Calculated properties

DFT (r2SCAN) predicts that amorphous silicon aluminum tantalum oxide (Si<sub>0.65</sub>Al<sub>0.29</sub>Ta<sub>0.06</sub>O<sub>1.885</sub>) (remark: a learned potential made the glass) has a formation energy of -2.949 eV/atom. r2SCAN+rVV10 predicts that amorphous silicon calcium aluminum oxide (Si<sub>0.5</sub>Ca<sub>0.27</sub>Al<sub>0.23</sub>O<sub>1.615</sub>) (remark: a learned potential made the glass; this method failed its lab check; its conductivities tend to be low) has a Allen-Feldman thermal conductivity (100 K) of 0.454 W/(m K), a Allen-Feldman thermal conductivity (150 K) of 0.627 W/(m K), a Allen-Feldman thermal conductivity (200 K) of 0.743 W/(m K), a Allen-Feldman thermal conductivity (250 K) of 0.824 W/(m K), a Allen-Feldman thermal conductivity (400 K) of 0.962 W/(m K) and a Allen-Feldman thermal conductivity (500 K) of 1.01 W/(m K). r2SCAN+D3 predicts that amorphous As34Ge15Te51 (remark: a learned potential made the glass) has a formation energy of 0.087 eV/atom. r2SCAN+rVV10 gives a-Se-As-Ge (15 at.% As and 7 at.% Ge, balance Se) (remark: a learned potential made the glass) a density of 4.24 g/cm³. r2SCAN+rVV10 predicts that amorphous lead zirconium aluminum oxide (Pb<sub>0.36</sub>Zr<sub>0.34</sub>Al<sub>0.3</sub>O<sub>1.49</sub>) (remark: a learned potential made the glass; this method failed its lab check; its conductivities tend to be low) has a Allen-Feldman thermal conductivity (600 K) of 0.748 W/(m K). r2SCAN+rVV10 gives amorphous hafnium lanthanum silicon oxide (Hf<sub>0.74</sub>La<sub>0.17</sub>Si<sub>0.09</sub>O<sub>1.915</sub>) (remark: a learned potential made the glass) a density of 8.27 g/cm³. r2SCAN+rVV10 gives amorphous Si3N4 (remark: a learned potential made the glass; this method failed its lab check; its conductivities tend to be low) a Allen-Feldman thermal conductivity (100 K) of 0.519 W/(m K), a Allen-Feldman thermal conductivity (150 K) of 0.873 W/(m K), a Allen-Feldman thermal conductivity (200 K) of 1.16 W/(m K), a Allen-Feldman thermal conductivity (250 K) of 1.37 W/(m K), a Allen-Feldman thermal conductivity (400 K) of 1.75 W/(m K) and a Allen-Feldman thermal conductivity (500 K) of 1.88 W/(m K). DFT (r2SCAN) predicts that a-B<sub>0.714</sub>C<sub>0.078</sub>N<sub>0.208</sub>:H (23 at.% H, 2.103 g/cm3) (remark: a learned potential made the glass) has a static dielectric constant of 8.141. r2SCAN+rVV10 predicts that a-IGZO (Ga:Zn:In = 39:39:22) (remark: a learned potential made the glass; this method failed its lab check; its conductivities tend to be low) has a Allen-Feldman thermal conductivity (600 K) of 0.866 W/(m K). DFT (r2SCAN) gives a-Si<sub>30.7</sub>Mg<sub>7.1</sub>B<sub>3.7</sub>O<sub>27.5</sub>N<sub>31</sub> (remark: a learned potential made the glass) a static dielectric constant of 7.398. r2SCAN+rVV10 predicts that a-Si-H-O (12 at.% H and 10 at.% O, balance Si, 2.380 g/cm3) (remark: a learned potential made the glass; this method failed its lab check; its conductivities tend to be low) has a Allen-Feldman thermal conductivity at 300 K of 0.645 W/(m K) and a thermal diffusivity at 300 K of 0.356 mm²/s. DFT (r2SCAN) predicts that amorphous tantalum germanium zirconium oxide (Ta<sub>0.58</sub>Ge<sub>0.3</sub>Zr<sub>0.12</sub>O<sub>2.29</sub>) (remark: a learned potential made the glass) has a static dielectric constant of 13.671.